Simulation summary

Formula; Space group; Case; Functional; Remark; Result
SF6 adsorbed on Si0.5Ge0.5(100), with OH on each dimer's Si and H on its Ge, on alternate sides of the row; -; coverage 0.82 per nm², intact; r2SCAN+rVV10; "one random arrangement of the alloy; at best metastable, as a reacted form is lower in r2SCAN+rVV10"; "total Bader charge summed over the adsorbate atoms, net of nuclear charge -0.03 e; shift in the local vacuum level above the surface upon adsorption 0.02 eV"
zinc-blende CdTe; F-43m; Pb on Cd's site; HSE; "spin-orbit coupling matters here, and is left out; a charge may not be stable"; "(+1/+2) charge transition level above the VBM 0.07 eV; (+1/+2) charge transition level below the CBM 1.51 eV"
boundary diffusion of O in hcp Ru along the (11-23)[1-100] symmetric tilt boundary; -; -; RPBE; the same calculation in r2SCAN missed its lab check; "total activation energy for diffusion along [1-100] 0.59 eV; total activation energy for diffusion along [11-2-2] 0.81 eV; minimum activation energy over directions, referenced to bulk diffusion -0.39 eV; difference between grain-boundary and bulk activation energies plus segregation energy (lowest-barrier direction) -1.99 eV"
monoclinic HfO2; -; H at an interstitial site next to an Y substitutional on Hf (H_i–Y_Hf), net magnetization 0 μB (q = 0), 1 μB (q = -1); HSE; "one charge is never the lowest (negative U); from an extrapolated curve; such barriers missed their lab check, and real ones can be far lower"; "classical electron-capture energy barrier from the crossing of the configuration-coordinate curves, initial charge 0 0.15 eV; activation barrier for capture of an electron at charge 0, Marcus model 0.17 eV"
4H-SiC; -; F at an interstitial site next to a Cl substitutional on C (F_i–Cl_C), 4H polytype, charge -1, spin 1/2, on the hexagonal site of C, about C1 symmetry, nucleus: C with 4 Si at 1.87 to 1.89 Å, 4.39 Å from the atom with the most spin; HSE; -; "A_iso(¹³C) 20.2 MHz; dipolar ¹³C hyperfine coupling constant T (A∥ = a_iso + 2T) 1.58 MHz; N↑ − N↓ in the atom's Voronoi cell 0.016 electrons; s-orbital spin population in the atom's PAW sphere 0.003 electrons; PAW-sphere p spin population of the atom 0.008 electrons"
near-interfacial O_i defect in an a-Al2O3/a-SiO2 stack; -; 3.4 Å past interface 1 into the amorphous Al2O3, for q = +1 bound to 1 O + 1 Si, for q = -2 bound to 2 Si; HSE; "one site in one model; the defect moves or rebonds away from this site"; "net spin moment of the cell at charge -2 0.00 μ_B; closest-neighbor bond length of the O atom, to Si, charge state -2 1.624 Å; IAO atomic charge of O for the defect in charge state -2 -0.90 e"
anatase (TiO2); -; N substitutional on O (N_O), total spin moment of 1 μB in the +6 charge state and 0 μB in the +5 charge state, with a metastable structure in the +5 charge state; r²SCAN; "it has rearranged away from the named sites; one charge is never the lowest (negative U); an unsure charge correction; such values missed their lab check"; "effective mode energy in charge state +6, one-dimensional +6/+5 configuration coordinate 45 meV; E(q = +5, R_eq of q = +6) − E(q = +5, R_eq of q = +5) 1.60 eV; Huang–Rhys factor on the q = +5 potential energy surface, starting from the q = +6 structure 28; effective mode energy in charge state +5, one-dimensional +6/+5 configuration coordinate 53 meV"
amorphous gallium zinc oxide with an atomic Ga:Zn ratio of 1:5; -; "Zn atom (neighbours O at 1.79, 1.82 and 2.11 Å; nearest metal Zn at 3.02 Å; 2.32 Å from the defect) at an O vacancy (charge +2; the missing O was bonded to 5 Zn; nearest metals Zn at 2.3 Å, Zn at 2.3 Å, Zn at 2.4 Å, Zn at 2.6 Å and Zn at 2.7 Å)"; HSE06 on r2SCAN geometries; "such values missed their lab check; a learned potential made the glass; includes a lasting rearrangement of the glass"; "zinc-67 quadrupolar coupling C_Q -57.6 MHz; asymmetry parameter of the nuclear quadrupole interaction 0.74"
F adatom on Ir(110); -; -; GGA-PBEsol; "the same calculation in r2SCAN+rVV10 missed its lab check on barriers; the saddle is unconfirmed"; hopping diffusion barrier along the second easiest direction 0.265 eV
N(CH3)2(ads) → CH3N(ads) + CH3(ads) on Al-terminated ZrAl3-type ZrAl3(110); -; -; harmonic transition-state theory on r2SCAN+rVV10//rev-vdW-DF2; the same calculation in rev-vdW-DF2 missed its lab check on barriers; "log10 k_f(200 °C) in s⁻¹ -9.1; log10 k_f(300 °C) in s⁻¹ -5.0; log10 k_f(400 °C) in s⁻¹ -2.1; log10 of the reverse reaction rate per site in s⁻¹ at unit coverages and 300 °C -7.9"
Ti5Si3; P63/mcm; vacancy-assisted Cr migration, substituting for Ti, as a complex with a vacant Ti site; r²SCAN; "not checked against measurements; activation energies built on it missed their lab check"; "activation energy for migration in the [001] direction 3.10 eV; upper bound on the migration barrier for three-dimensional diffusion 3.66 eV; energy of the highest solute–vacancy exchange transition state above the lowest-energy solute–vacancy pair 3.10 eV"
InP; F-43m; ordered alloy with S substituting for 1 of 8 P atoms, cell formula In8P7S, SG F-43m, charge 0, tensile axis [111], other σ_ij = 0; HSE06 on r2SCAN geometries; "not checked against measurements; a rough estimate, from a coarse k-mesh; earlier instabilities weren't tested"; theoretical tensile strength (estimated at the strain of the r2SCAN stress peak) 9.28 GPa
amorphous CoSi; -; melt-quenched, begun with parallel moments, atoms at rest; LDA + Kubo-Greenwood on PBEsol geometries; "the same calculation in PBEsol missed its lab check on glasses; the true value may be far higher, owing to localization; a learned potential made the glass"; "ρ_res of the spin channel aligned with the starting moments alone 550 μΩ cm; spin-resolved residual resistivity, spin antiparallel to the initial moments 550 μΩ cm"
wurtzite AlN; P63mc; N-site vacancy next to a Si substitutional on Al (V_N–Si_Al), charge +1, spin 1/2, about Cs symmetry, nucleus: Al with 4 N at 1.88 to 1.90 Å, 6.3 Å from the atom with the most spin, mean of 2 alike; HSE; the isotropic part lacks core polarization; "principal ²⁷Al hyperfine coupling of smallest magnitude 10.1 MHz; intermediate-magnitude principal value of the ²⁷Al hyperfine tensor 10.1 MHz; largest-magnitude principal value of the ²⁷Al hyperfine tensor 13.8 MHz"
ordered Hf0.5Zr0.5O2; Pc; Rh substitutional on Hf (Rh_Hf), total spin moment of 1 μB in the -4 charge state and 0 μB in the -5 charge state, with a metastable structure in the -4 charge state; HISS; "it has rearranged away from the named sites; one charge is never the lowest (negative U); such values missed their lab check"; "E(q = -4, R_eq of q = -5) − E(q = -4, R_eq of q = -4) 1.22 eV; Huang–Rhys factor on the q = -4 potential energy surface, starting from the q = -5 structure 39; effective mode energy in charge state -4, one-dimensional -4/-5 configuration coordinate 26 meV; E(q = -5, R_eq of q = -4) − E(q = -5, R_eq of q = -5) 1.37 eV; Huang–Rhys factor on the q = -5 potential energy surface, starting from the q = -4 structure 41; effective mode energy in charge state -5, one-dimensional -4/-5 configuration coordinate 29 meV"
m-ZrO2; -; H at an interstitial site next to a Cl substitutional on O (H_i–Cl_O), charge -1, at a 3-fold site of O, C1 symmetry, local vibrational mode: the 2nd highest of 3; RPBE at r2SCAN's lattice; -; harmonic mode frequency ω (72-site supercell, Brillouin zone sampled at one point) 1166 1/cm
the gas-phase insertion MoI4 + SiCl2 → Mo(SiCl2I)I3; -; -; PBE0-D3(BJ)//ωB97X-D3(BJ); "the same calculation in ωB97M-V missed its lab check on transition metals' reaction enthalpies; the bond is only partly broken in the product"; molar reaction enthalpy Δ_rH at T = 298 K -134.7 kJ/mol
gas-phase ligand-exchange reaction Al(C2H5)2(CH3) + Zn(C2H5)2 → Al(C2H5)3 + Zn(C2H5)(CH3); -; -; ωB97M-V on a saddle from the learned potential OrbMol-v2; "not checked against measurements; DFT didn't confirm this saddle"; singlet transition-state energy without ZPE relative to the free reactants -61.6 kJ/mol
HfCp(NMe2)3 adsorbed on hydroxylated wurtzite ZnO(0001), with 5.6 bridging OH per nm²; -; coverage 0.92 per nm², intact; ωB97M-V//r2SCAN+rVV10; "not checked against measurements; partly dissociated, with a bond stretched by over 18%; the slab has an unscreened polarization field; a bond of the surface opens"; adsorption energy E_ads (negative = exothermic) -2.45 eV
layered hexagonal (held flat) GaN with Mg on 16.7% of the cation sites and Ti on 16.7% of the cation sites; -; clamped to the wurtzite phase's (0001) plane at 0% biaxial strain, one quasi-random Ga32Mg8Ti8N48 cell; DFT-LDA; not checked against measurements; "cell parameter a 3.203 Å; c lattice parameter 4.748 Å"
a-InGaZnO (In:Ga:Zn = 1:3:6); -; "Zn atom (bonded to 4 O; 3.43 Å from the defect) at an O vacancy holding two H (charge 0; as two H on metals; the missing O was bonded to 1 Ga and 3 Zn; nearest metals Ga at 1.6 Å, Zn at 2.1 Å, Zn at 2.2 Å, Zn at 2.7 Å and Zn at 3.4 Å)"; HSE06 on r2SCAN geometries; "such values missed their lab check; a learned potential made the glass"; zinc-67 quadrupolar coupling C_Q 18.8 MHz
atomic fluorine adsorbed on the Al-terminated (110) surface of Al3Ti with 10.7 preadsorbed carbon atoms per nm²; -; cell cross-section 1.4 nm^2; rev-vdW-DF2; "the surface itself rearranges; the layer rearranges into a lower form than its reference; the layer has a lower arrangement that the search missed; may include a further rebuilding of the surface"; "adsorption-induced work function change -0.03 eV; highest unscaled harmonic adsorbate frequency ω_max 402 1/cm"
perovskite polymorph of PbTiO3; -; (110) film, -2% epitaxial strain, Pm phase, pseudocubic setting a ≤ b; r2SCAN+rVV10; not checked against measurements; "lattice parameter along the a axis 3.893 Å; unit cell parameter b 4.044 Å; unit cell parameter c 3.906 Å; cell volume per formula unit 61.47 Å3; mean bridging-anion bond angle between neighbouring octahedra 168.1 degrees; maximum angular distortion of the unit cell from 90° 1.8 degrees"
Nb-doped 2H-MoTe2 (P63/mmc) with 2% of Mo sites substituted (2.6×10²⁰ cm⁻³); -; layered bulk, ordered neutral dopant array, undoped-host r2SCAN+rVV10 cell, -6m2 site; r2SCAN+rVV10; not checked against measurements; "avg. NN bond length at the Nb atom 2.768 Å; distance of Nb from the ideal lattice position 0.00 Å; mean radius R_1 of the replaced atom's first coordination shell in the dopant-free host 2.722 Å"
β-Si3N4; P63/m; Rh at an interstitial site (Rh_i), charge 0, spin 1/2, about C1 symmetry, nucleus: N with 3 Si at 1.75 Å, 2.58 Å from the atom with the most spin; r2SCAN on HSE06 geometries; in a test radical the isotropic part was over 25% off the all-electron value; "a_iso(¹⁴N) 8.56 MHz; ¹⁴N dipolar HFCC A_dip (A∥ = A_iso + 2A_dip) 1.74 MHz"
α-cristobalite SiO2(101) with 4.9 Si-H per nm²; -; "surface Si atom (bonded to 3 O, and to O of the adsorbate; 0.1 Å below the adsorbate-free surface's top heavy atom) beside reacted O2 (turned into HO2 (with H from the slab, on Si)), coverage 0.61 per nm²"; r2SCAN ΔSCF on r2SCAN+rVV10 geometries; "its lab check passed, but had no case like this; other products may be lower"; "Si 2p3/2 BE (vs. E_vac of the adsorbate-free surface, one-point calibration to experiment) 108.37 eV; ΔBE(Si 2p3/2) vs. the substrate peak -0.01 eV; initial-state contribution to the substrate-referenced silicon 2p3/2 binding-energy shift -0.08 eV; final-state contribution to the Si 2p3/2 core-level shift relative to the substrate peak 0.07 eV"
hexagonal La2O3; P-3m1; Zr on La's site next to interstitial H, charge +1, spin 1/2, about C1 symmetry, nucleus: Zr with 5 O at 2.05 to 2.22 Å and 1 H at 2.42 Å, part of the defect, 2.42 Å from the atom with the most spin; HSE; "hardly checked against measurements for such a metal; this charge is never the stable one; much of the isotropic part may be the PAW potential's error; the isotropic part is numerically unsure by about 3 MHz; the orbital term is left out, and may be large; the isotropic part lacks core polarization"; ⁹¹Zr Fermi contact term A_iso -189 MHz
amorphous indium zinc oxide with an atomic In:Zn ratio of 2:1; -; "O atom (bonded to 4 In; 2.59 Å from the defect) at an O vacancy with one H 4.4 Å away (charge -1; as H on metal; the missing O was bonded to 2 In and 2 Zn; the metals nearest to the vacant site are In at 1.8 Å, In at 2.0 Å, Zn at 2.2 Å, Zn at 3.2 Å and In at 3.5 Å)"; r²SCAN; "not checked against measurements; a learned potential made the glass; the structure isn't a minimum in HSE06; it may ionize in a larger cell; metals trap two of the electrons, and in HSE06 such forms are almost never as stable as charge +1; without the cell's charged background, about 0.2 eV higher per unit of positive charge; with the core hole its sign may differ"; "initial-state O 1s binding energy relative to the average for oxygen in the defect-free film -0.34 eV; O 1s binding energy shift without final-state effects, relative to the same atom in the absence of the defect -0.13 eV"
arsenic vacancy with 2 added fluorine atoms near the interface of Al2O3 on Ga-terminated GaAs(001); -; distance into GaAs from interface 1: 1.7 Å (upper cation-terminated (001) face of GaAs, Al2O3 overlayer); r²SCAN; "one site in one model; shallow levels aren't counted"; "thermodynamically stable charge state for E_F at the GaAs valence band maximum 1 e; most stable defect charge when the Fermi energy is at the bottom of the GaAs conduction band -1 e"
MgCl2 (10-14); -; reaction Mg* + Cl* + CH3COOH(g) → Mg(CH3COO)* + HCl(g) at a top Mg atom (originally bonded to 5 Cl), 1.56 nm^2 surface supercell; RPBE//r2SCAN+rVV10; not checked against measurements; reaction energy for uptake of the ligand 0.28 eV
Zr at the coincidence interface between Mo(110) and bilayer graphene; -; solute replacing Mo at its most open site, area per solute 1.12 nm², 16:22 surface unit-cell matching, misorientation 6.2°, graphene ε = -0.1% / -2.6%; r2SCAN+rVV10; "not checked against measurements; an idealized interface, with no sites tried inside the graphene"; E_seg relative to a substitutional site in bulk Mo (negative if bound) -1.79 eV
initially bare Mo(100), then modified (added N: 15.2 per nm²); -; recoil ejection of N from the surface, kick along the outward normal to the N atom, which has 3 N-Mo bonds to the surface and is outermost, 0.79 nm² cell at 0 K; RPBE on r2SCAN geometries; the same calculation in r2SCAN missed its lab check on differences between elements' cohesive energies; vertical dissociation energy for removing a neutral nitrogen atom at fixed geometry 7.55 eV